Sr-doped m-HfO2 (P21/c, 6.25% cation substitution, charge-compensating vacancies at 3.12% of O sites, dopants sequentially filling neighboring cation planes normal to the polar-phase b axis), Hf30Sr2O62 cell at its equilibrium lattice parameters / HSE06 on r2SCAN+rVV10 geometries (remark: not checked against measurements) / E_HOMO − E_HOMO(polar Pca2_1 phase), anion-aligned: -0.27 eV / conduction band minimum relative to that of the polar Pca21 phase (aligned at the anions): 0.51 eV
charge-compensated Dy-doped tetragonal Hf0.5Zr0.5O2 (P42/nmc) with Dy on 12.5% of cation sites and vacancies on 3.12% of O sites, no applied stress, one SQS realization with cell contents Hf14Zr14Dy4O62 / HSE06 on r2SCAN+rVV10 geometries (remark: not checked against measurements; the tetragonal cell is distorted, and is tetragonal only on average; nearer to cubic than to tetragonal; 4f levels left out) / E_HOMO − E_HOMO(polar Pca2_1 phase), anion-aligned: -0.01 eV / conduction band minimum relative to that of the polar Pca21 phase (aligned at the anions): 0.28 eV
tetragonal (P42/nmc) HfO2 with Zn on 9.38% of the cation sites and compensating vacancies on 4.69% of the O sites, stress-free, one quasi-random Hf29Zn3O61 cell / HSE06 on r2SCAN+rVV10 geometries (remark: not checked against measurements; the tetragonal cell is distorted, and is tetragonal only on average) / E_HOMO − E_HOMO(polar Pca2_1 phase), anion-aligned: -0.04 eV / conduction band minimum relative to that of the polar Pca21 phase (aligned at the anions): 0.68 eV
charge-compensated Mg-doped tetragonal Hf0.5Zr0.5O2 (P42/nmc) with Mg on 9.38% of cation sites and vacancies on 4.69% of O sites, no applied stress, one SQS realization with cell contents Zr15Hf14Mg3O61 / HSE06 on r2SCAN+rVV10 geometries (remark: not checked against measurements) / E_HOMO − E_HOMO(polar Pca2_1 phase), anion-aligned: -0.14 eV / conduction band minimum relative to that of the polar Pca21 phase (aligned at the anions): 0.12 eV
tetragonal polymorph of HfO2 (P42/nmc) with 12.5% of its cation sites taken by Lu and 12.5% by Nb, no applied stress, one SQS realization with cell contents Hf24Lu4Nb4O64 / HSE06 on r2SCAN+rVV10 geometries (remark: not checked against measurements) / E_HOMO − E_HOMO(polar Pca2_1 phase), anion-aligned: -0.10 eV / conduction band minimum relative to that of the polar Pca21 phase (aligned at the anions): 0.11 eV
nonpolar orthorhombic Pbcn polymorph of HfO2 at an Sn cation fraction of 6.25%, no applied stress, one SQS realization with cell contents Hf30Sn2O64 / HSE06 on r2SCAN+rVV10 geometries (remark: not checked against measurements) / E_HOMO − E_HOMO(polar Pca2_1 phase), anion-aligned: -0.38 eV / conduction band minimum relative to that of the polar Pca21 phase (aligned at the anions): 0.14 eV
(Al, F)-codoped Hf0.5Zr0.5O2 in the antipolar Pbca structure (12.5% cation and 6.25% anion substitution, respectively), no applied stress, one SQS realization with cell contents Hf14Zr14Al4O60F4 / HSE06 on r2SCAN+rVV10 geometries (remark: not checked against measurements; a more distorted form of the stress-free polar phase is lower) / E_HOMO − E_HOMO(polar Pca2_1 phase), anion-aligned: 0.10 eV / conduction band minimum relative to that of the polar Pca21 phase (aligned at the anions): -0.08 eV
charge-compensated Nd-doped tetragonal Hf0.5Zr0.5O2 (P42/nmc) with Nd on 18.8% of cation sites and vacancies on 4.69% of O sites, no applied stress, one SQS realization with cell contents Hf13Zr13Nd6O61 / HSE06 on r2SCAN+rVV10 geometries (remark: not checked against measurements; the polar phase is strongly distorted; the tetragonal cell is distorted, and is tetragonal only on average; nearer to cubic than to tetragonal; 4f levels left out) / E_HOMO − E_HOMO(polar Pca2_1 phase), anion-aligned: 0.12 eV / conduction band minimum relative to that of the polar Pca21 phase (aligned at the anions): 0.26 eV
charge-compensated Ni-doped tetragonal ZrO2 (P42/nmc) with Ni on 9.38% of cation sites and vacancies on 4.69% of O sites, no applied stress, one SQS realization with cell contents Zr29Ni3O61 / HSE06 on r2SCAN+rVV10 geometries (remark: not checked against measurements) / E_HOMO − E_HOMO(polar Pca2_1 phase), anion-aligned: 0.03 eV / conduction band minimum relative to that of the polar Pca21 phase (aligned at the anions): -0.16 eV
In/Ta-codoped HfO2 in the antipolar Pbca phase, 3.12 cation% In and 3.12 cation% Ta, no applied stress, one SQS realization with cell contents Hf30InTaO64 / HSE06 on r2SCAN+rVV10 geometries (remark: not checked against measurements) / E_HOMO − E_HOMO(polar Pca2_1 phase), anion-aligned: -0.12 eV / conduction band minimum relative to that of the polar Pca21 phase (aligned at the anions): -0.06 eV
P21/c monoclinic ZrO2 with 6.25% La and 6.25% Gd cation-site substitution and 3.12% compensating O-site vacancies, no applied stress, one SQS realization with cell contents Zr28La2Gd2O62 / HSE06 on r2SCAN+rVV10 geometries (remark: not checked against measurements; the polar phase is strongly distorted; 4f levels left out) / E_HOMO − E_HOMO(polar Pca2_1 phase), anion-aligned: -0.11 eV / conduction band minimum relative to that of the polar Pca21 phase (aligned at the anions): 0.01 eV
charge-compensated Nd-doped tetragonal HfO2 (P42/nmc) with Nd on 12.5% of cation sites and vacancies on 3.12% of O sites, no applied stress, one SQS realization with cell contents Hf28Nd4O62 / HSE06 on r2SCAN+rVV10 geometries (remark: not checked against measurements; the polar phase is strongly distorted; the tetragonal cell is distorted, and is tetragonal only on average; 4f levels left out) / E_HOMO − E_HOMO(polar Pca2_1 phase), anion-aligned: -0.08 eV / conduction band minimum relative to that of the polar Pca21 phase (aligned at the anions): 0.12 eV